First-principles data

crystal	system	theory	remark	result
a single Cu adatom on Al(111) with Bi in a quarter of its top layer	-	r2SCAN+rVV10	this method missed its lab check on metal adatoms; the added element's arrangement is assumed; one such structure, met by chance	atomic adsorption energy with respect to the isolated atom, once incorporated into or reconstructing the surface -4.609 eV
pristine Ru(0001)	O atom (bonded to H and P; one of 2 alike) of intact adsorbed BuPO3H2, adsorbed at a surface density of 0.63 × 10¹⁴ per cm²	PBEsol ΔSCF on r2SCAN+rVV10 geometries	not checked against measurements	core-level O 1s binding-energy shift (relative to O bonded to H and P in gaseous BuPO3H2, after adding the adsorbate-free surface's work function) -1.42 eV
monoclinic HfO2	tin-niobium pair (Sn_{Hf}–Nb_{Hf}), charge 0, spin 1/2, about C1 symmetry, nucleus: Sn with 7 O at 2.03 to 2.36 Å, part of the defect, 3.4 Å from the atom with the most spin	HSE	the isotropic part lacks core polarization	isotropic ¹¹⁹Sn hyperfine coupling constant A_iso -1199 MHz; anisotropic ¹¹⁹Sn hyperfine coupling constant b (A∥ = a + 2b) -10.2 MHz
rutile (TiO2)	vacancy-gallium pair (V_{O}–Ga_{Ti}), charge 0, spin 1/2, about C1 symmetry, nucleus: Ti with 6 O at 1.86 to 2.03 Å, 2.83 Å from the atom with the most spin	HSE	hardly checked against measurements for such a metal; the defect's images may have set the spin's place; the orbital term is left out, and may be large	axial component of the ⁴⁷Ti hyperfine tensor, (A∥ − a_iso)/2 -1.16 MHz
wurtzite-type AlN with magnesium substituted on 8.33% and zirconium on 8.33% of the cation sites	(0001) film, in-plane biaxial strain +2%, a single quasi-random Al40Mg4Zr4N48 configuration, best (lowest) unconstrained path found for reversing P in 48 f.u.	HSE06 on r2SCAN+rVV10 geometries	-	theoretical bandgap energy (at the transition state) 3.37 eV
pristine Ir(111)	C atom (bonded to 2 H, N and C; one of 4 alike) of intact adsorbed SiH2(NEt2)2, adsorbed at a surface density of 0.63 × 10¹⁴ per cm²	RPBE ΔSCF on r2SCAN+rVV10 geometries	its lab check passed, but had no case like this; at best metastable, as a reacted form is lower	C 1s core-level binding energy relative to E_F (calibrated against one experimental peak) 284.93 eV
cadmium-doped ZnO, hexagonal BN-like polymorph with planarity enforced, 8.33% cation-site doping	Zn44Cd4O48 SQS supercell, one configuration, coherent with wurtzite (0001) at +2% biaxial strain	r2SCAN+rVV10	not checked against measurements	cell length a 3.322 Å; cell length c 4.718 Å
Sc–O scission reaction between HF and a water-solvated scandium silicate cluster (Sc(OH)2(H2O)-OSi(OH)3)	microsolvated by 3 extra waters, 1 mol/L etchant, metal binds the entering ligand first	LC-ωPBE-D3(BJ)/SMD//B3LYP-D4	this method missed its lab check; includes the metal's uptake of water; the metal may hold too few waters; forms with a further bridge, which can be much lower, were left out	reactant-complex free energy at 25 °C, referenced to the free reactants -62.4 kJ/mol; free energy of the Sc–F bond-forming transition state TS1 relative to the isolated reactants at 25 °C -33.9 kJ/mol; Gibbs free energy of the intermediate (bond intact, new non-water ligand on the metal) relative to the separated reactants at 25 °C -86.5 kJ/mol; ΔG(isolated reactants → transition state 2) for cleavage of the Sc–O bond at 25 °C -34.9 kJ/mol; product-complex free energy at 25 °C, referenced to the free reactants -73.7 kJ/mol
Ca on Ga's site with added H near the interface of Al2O3 on GaN(0001)	3.3 Å inside GaN from interface 1, Al2O3/GaN on the (0001) Ga face	r²SCAN	one site in one model; one charge is only metastable; its depth differs with its charge; the same calculation in HSE06 missed its lab check	E_t − E_v (+1/0), GaN -0.32 eV
reaction Sc(acac)3(g) + SiH2Cl2(g) → ScSi(s) + 9/4 CH3C(O)CHCCH2(g) + 15/4 CO(g) + 15/4 H2(g) + 2 HCl(g)	acac: acetylacetonate	r2SCAN+rVV10//rev-vdW-DF2	this method missed its lab check, putting depositions too far uphill	electronic reaction energy ΔE_r 17.61 eV; thermodynamic driving force as ΔG of reaction at 200 °C, each gas at 1 bar 9.33 eV; thermodynamic driving force as ΔG of reaction at 300 °C, each gas at 1 bar 7.87 eV; thermodynamic driving force as ΔG of reaction at 400 °C, each gas at 1 bar 6.42 eV
substitutional Sn on Ni sites at the (011) twin boundary of MnP-type NiSi	0.66 nm² per solute atom	GGA-PBEsol	not checked against measurements	effect of solute on work of separation, per solute atom, Rice-Wang (positive = cohesion-enhancing, negative = embrittling), ground-state solute site on either fracture surface -2.93 eV
reactant complex of the gas-phase reaction MoH2Cp2 + Si(OCH3)(OSiH3)3 → MoH(CH3O)Cp2 + SiH(OSiH3)3	singlet; second reactant: a molecular model of a methoxy group; surface modeled: silica	ωB97X-D3(BJ)	-	scissile Mo–H bond distance 1.67 Å; molybdenum-hydrogen bond order from Mayer analysis for the bond that the reaction breaks 0.81; scissile Si–O bond distance 1.63 Å; silicon-oxygen bond order from Mayer analysis for the bond that the reaction breaks 1.23; r(Mo–O) for the bond made in the reaction 4.46 Å; Mayer bond order (MBO) of the Mo–O bond created during the reaction 0.00
a-InZnO (In:Zn = 1:5)	O atom (of a hydroxyl; neighbours Zn at 1.99 Å (which has 4 O), Zn at 2.07 Å (4 O), In at 2.17 Å (5 O); H at 1.022 Å; 1.02 Å from the defect) at interstitial H (charge +1; as a hydroxyl; nearest metals Zn at 2.4 Å, Zn at 2.5 Å, Zn at 2.5 Å, Zn at 2.6 Å and In at 2.7 Å)	r²SCAN	such values missed their lab check; a learned potential made the glass	oxygen-17 quadrupolar coupling C_Q -3.37 MHz; quadrupolar asymmetry 0.49
C2H4* on Si-terminated NiSi2(111) precovered with 15.6 Si*/nm²	1.15 nm² surface supercell	rev-vdW-DF2	the surface itself rearranges; the layer rearranges into a lower form than its reference	net QTAIM charge on the adsorbate -1.14 e; change in surface work function after adsorption -0.42 eV; maximum harmonic vibrational wavenumber of the adsorbate 3014 cm^-1
lone Au adatom at a square-microfaceted A step on Rh(111)	-	transition-state theory on PBEsol	the same calculation in r2SCAN+rVV10 missed its lab check on barriers	hopping rate per path for step descent at 25 °C 1e+07 s⁻¹; hopping rate per path for step descent at 100 °C 1.1e+08 s⁻¹; hopping rate per path for step descent at 250 °C 1.5e+09 s⁻¹; hopping rate per path for step descent at 400 °C 6.7e+09 s⁻¹
Si3N4(0001) (β phase, NH2: 6.0 nm⁻², NH: 6.0 nm⁻²)	Ti atom (bonded to 4 O, and to N of the surface) of intact adsorbed Ti(OMe)4, adsorbed at a surface density of 0.67 × 10¹⁴ per cm²	r2SCAN on r2SCAN+rVV10 geometries	-	initial-state Bader charge of Ti (no core hole) 2.26 e